[HSE] β-CaB2H8 (#84): calculated direct band gap = 6.80 eV, D_calc = 1.13 g/cm³, energy above the lowest-energy combination of other phases = 11 meV atom⁻¹; vs experiment: CaB2H8 (phase not stated): density 1.069 g/cm³